First-principles data

compound; case; method; remark; ¹¹⁵In quadrupolar coupling constant C_Q [MHz]
amorphous InGaZnO4 of low density (4.75 g/cm³); In atom (bonded to 5 O at 2.12 to 2.18 Å), defect-free, quenched sample 3; r²SCAN with semicore states; "such values missed their lab check, which had only other elements; a learned potential made the glass"; -52